* Ba4Au7GaF32 (P1): r2SCAN meta-GGA bulk modulus B 25 GPa
* Sc3Bi2Te (P63/mmc): r2SCAN meta-GGA bulk modulus B 65 GPa